Calculated properties

When the nearest metal to an H on metal at interstitial H (charge -1) in amorphous InGaZnO4 (cooled at 270 K/ps) is calculated with r²SCAN (remark: such values missed their lab check, which had only other elements; a learned potential made the glass; some sites include a lasting rearrangement of the glass; most sites probably have a lower form), the mean abs(C_Q) of ¹¹⁵In over 6 sites where the atom is In is 318 MHz, the magnitude of the ¹¹⁵In NQCC C_Q, lowest of 6 In-occupied sites is 161 MHz, the ¹¹⁵In quadrupole coupling e²qQ/h (C_Q), largest magnitude among 6 sites occupied by In is 482 MHz and the 1σ spread in the magnitude of C_Q(¹¹⁵In) across 6 In sites is 110 MHz.